Simulation summary

TiNiSi-type LaPtSn (Pnma) by DFT (r2SCAN) -> average formation energy E_f for a vacancy set 1.55 eV
TiV2O4 (Fd-3m) by r2SCAN+rVV10 -> ρ_calc 4.71 g/cm3, decomposition energy (negative if stable) 19 meV per atom, crystal binding energy relative to isolated atoms 6.55 eV atom⁻¹